Simulation summary

hybrid DFT (HSE06) run on Nb₆CuAg₃ [Amm2, No. 38] finished: calculated energy band gap = 0.00 eV
rev-vdW-DF2 run on NaLiAg₂HfS₄ [P-42m, No. 111], (001) plane strained biaxially by +2% finished: calculated energy band gap = 1.58 eV
r2SCAN50 run on InGa₅PAs₅ [Pmm2, No. 25] finished: calculated energy band gap = 3.55 eV
r2SCAN0 run on PbZn₃O₄ [P-4m2, No. 115] finished: calculated energy band gap = 2.50 eV
vdW-DF3-opt1 run on Rb₂Ca₂PAs [P4mm, No. 99] finished: calculated energy band gap = 1.50 eV
vdW-DF run on MgSbSeSI [C2/m, No. 12] finished: calculated energy band gap = 1.17 eV
WC run on B19 MoPt finished: calculated energy band gap = 0.00 eV
hybrid DFT (HSE06) run on MgTa2Ti [P4/mmm] finished: calculated energy band gap = 0.00 eV
hybrid DFT (HSE06) run on D022 VAl₃ [I4/mmm, No. 139], (110) plane strained biaxially by -0.5% finished: calculated energy band gap = 0.00 eV
GLLB-SC run on Ge₂SiN₄ [Fd-3m, No. 227] finished: calculated energy band gap = 3.52 eV
optB88-vdW run on LiCaP [P-62m, No. 189] finished: calculated energy band gap = 1.42 eV
evGW0@r2SCAN run on Cu₂ZnSiS₄ [Pmn2₁, No. 31], uniaxially strained by +1.5% along [001] finished: calculated energy band gap = 2.43 eV [lab value: unstrained Cu2ZnSiS4 (wurtz-stannite, Pmn21): band gap = 3.1 eV (indirect, E parallel to c, extrapolated to 0 K)]